First-principles data

According to r²SCAN, PtIn in Immm has a heat of formation of -0.56 eV/atom.
At the r²SCAN+rVV10 level, ThB2C in R-3m shows a heat of formation of -0.61 eV/atom.
At the r²SCAN level, Ba3CaNd8Pd4O20 in I4 shows a heat of formation of -2.85 eV/atom.
According to r²SCAN+rVV10, Cl4K2Pd in P4/mmm, no. 123 has a heat of formation of -1.66 eV/atom. When it is measured, the formation enthalpy is -259 kcal/mol.
At the r²SCAN+rVV10 level, CdSSeZn in P3m1, no. 156 shows a heat of formation of -0.81 eV/atom.
According to r²SCAN, D022-Ga3Ti in I4/mmm, no. 139 has a heat of formation of -0.40 eV/atom.
According to r²SCAN, MgTaAsS in P63mc (no spin) has a heat of formation of -0.87 eV/atom.
At the r²SCAN level, NiScY in P4/mbm, no. 127 shows a heat of formation of -0.19 eV/atom.
According to r²SCAN+rVV10, RbAuB4N4 in Pmm2 has a heat of formation of -1.13 eV/atom.
According to r²SCAN, BF5Zn in C2/c, no. 15 has a heat of formation of -2.85 eV/atom.
At the r²SCAN+rVV10 level, AsBeLi in P4/nmm, no. 129 shows a heat of formation of -0.58 eV/atom.
At the GGA-PBE level, RbSe4Ta2 in P-6m2, no. 187 shows a heat of formation of -0.99 eV/atom.